DFT results

Q: What does rev-vdW-DF2 give for a 3-layer stack of WS2 in AbA BcB AbA stacking (sites lettered from the bottom, anions in capitals, doped by two symmetric gates, carriers at 300 K, atoms held fixed) (remark: not checked against measurements; rough if the carriers fill a light pocket)?
A: The Fermi level measured upward from the valence band edge for a 2D hole concentration of 3×10¹³ cm⁻² is -91 meV, the Fermi level measured upward from the valence band edge for a 2D hole concentration of 1×10¹³ cm⁻² is -20 meV, the Fermi level measured upward from the valence band edge for a 2D hole concentration of 0.3×10¹³ cm⁻² is 23 meV, the Fermi level relative to the conduction band minimum at an electron density of 0.3×10¹³ cm⁻² is -80 meV, the Fermi level relative to the conduction band minimum at an electron density of 1×10¹³ cm⁻² is -47 meV and the Fermi level relative to the conduction band minimum at an electron density of 3×10¹³ cm⁻² is -14 meV.

Q: What does rev-vdW-DF2 with spin-orbit coupling give for a 3-layer stack of H-MoTe2 in AbA BcB CaC stacking (stacking order: bottom → top, anions: uppercase, doping: symmetric dual gate, carrier temperature: 300 K, geometry: fixed) (remark: not checked against measurements; rough if the carriers fill a light pocket)?
A: The Fermi level measured upward from the valence band edge for a 2D hole concentration of 3×10¹³ cm⁻² is -34 meV, the Fermi level measured upward from the valence band edge for a 2D hole concentration of 1×10¹³ cm⁻² is 0 meV, the Fermi level measured upward from the valence band edge for a 2D hole concentration of 0.3×10¹³ cm⁻² is 31 meV, the Fermi level relative to the conduction band minimum at an electron density of 0.3×10¹³ cm⁻² is -66 meV, the Fermi level relative to the conduction band minimum at an electron density of 1×10¹³ cm⁻² is -33 meV and the Fermi level relative to the conduction band minimum at an electron density of 3×10¹³ cm⁻² is 2 meV.